Calculated properties

According to LDA, a bilayer of H-WSTe (S-W-Te from the bottom) on WSe2 sliding from AbA BcB to AbA CaC stacking (stacking listed bottom to top, anions in uppercase, layers strained to a common in-plane lattice constant) (remark: not checked against measurements) has a lattice constant of 3.276 Å, a change in the electrostatic potential step (vacuum above minus below) of 186.2 mV, a switchable 2D polarization (half the magnitude of the change in the vertical dipole per area) of 0.824 pC/m, a sliding barrier (out of AbA BcB stacking) of 25.85 meV per unit cell, a sliding barrier per area (out of AbA BcB stacking) of 2.782 meV/Å² and a sliding barrier (out of AbA CaC stacking) of 15.11 meV per unit cell.
At the r2SCAN+rVV10 level, adsorbed CF₂ on amorphous Al₂O₃ at an OH coverage of 7.2 groups per nm² (adsorbed as the whole molecule, 0.90 per square nanometre) (remark: one small patch, and a learned potential made the glass; the surface is metastable, as it has a lower form; at best metastable, as a reacted form is lower in r2SCAN+rVV10; a bond of the surface opens) shows a net Bader charge on the adsorbate of -0.23 e and a vacuum level shift on adsorption of 0.21 eV.
At the r2SCAN+rVV10 level, a freestanding (010)-oriented antipolar Pbca HfO₂ thin film with a thickness of 6 cation layers (top and bottom surfaces each with 5 H₂O added per 50 Å², Miller indices of the 10.0 × 5.2 × 5.0 Å cell) (remark: not checked against measurements) shows a mean cation Bader charge in cation layer 1 (counted from the surface, mean of both faces) of 2.68 e, a mean cation Bader charge in cation layer 2 (counted from the surface, mean of both faces) of 2.66 e and a mean cation Bader charge in cation layer 3 (counted from the surface, mean of both faces) of 2.66 e.
According to transition-state theory on r2SCAN+rVV10, the reaction [C4H10O3P]* + HfCl4 → Cl* + [C4H10O3P]HfCl3* at a full inhibitor layer of butylphosphonic acid (bound by BuPO3H2 → PC4H10O3* + ½ H2; 5.4 per nm²) on clean Cu(111) surface (1.48 nm² supercell, gas pressure 10 Pa) (remark: not checked against measurements; a higher saddle may lie on the way; an inhibitor lifts off the surface, over an unknown barrier; from a constrained structure, not a true saddle; includes a rearrangement of the surface; the top may be a constrained point on the way into the layer; with estimated vibrations) has a Arrhenius activation energy of the reaction from the adsorbed state (250 °C) of 0.64 eV, a log10 of the prefactor of the reaction from the adsorbed state in s⁻¹ (250 °C) of 12.7, a log10 of the rate constant of the reaction from the adsorbed state in s⁻¹ (250 °C) of 6.6, a log10 of the reverse rate constant in s⁻¹ (250 °C) of 8.1 and a log10 of the forward rate per site in s⁻¹, ignoring the reverse reaction (250 °C) of -3.8.
According to HSE06 on r2SCAN geometries, an O atom (bonded to 3 In; 2.87 Å from the defect) at an O vacancy (charge 0; the missing O was bonded to 4 In; nearest metals In at 2.0 Å, In at 2.0 Å, In at 2.5 Å, In at 3.0 Å and Zn at 3.4 Å) in amorphous oxide with a metal composition of In:Ga:Zn = 10:1:1 (remark: such values missed their lab check; a learned potential made the glass; it may ionize in a larger cell) has a quadrupole coupling C_Q of ¹⁷O of 4.96 MHz.
According to r2SCAN with spin–orbit coupling, B2 ScRu [Pm3̄m, cubic] (remark: not checked against measurements) has an electron-phonon coupling constant λ of 0.385, a transport electron-phonon coupling constant λ_tr of 0.354 and a logarithmic average phonon energy ω_log of 18.0 meV.
According to r²SCAN, Ta at the Rh Σ11 (113) symmetric tilt GB with [11̄0] tilt axis (fcc) (substitutional at the most compressed Rh site, one solute per 0.84 nm²) (remark: this method missed its lab check) has a segregation energy from a substitutional site in bulk Rh (negative if bound) of 0.04 eV.
At the B3LYP-D4/C-PCM level, TS3 (aqueous Ga–O cleavage by HF₂⁻, Ga(OH)F(H₂O)-OGa(OH)₂(H₂O) cluster model of Ga₂O₃) (3 further explicit waters, etchant at 1 mol/L, a path on which the metal first binds the new group; at this point: Ga-O breaks) shows a Ga-O distance (bond to the leaving group) of 2.991 Å and a magnitude of the imaginary frequency of 89 cm-1.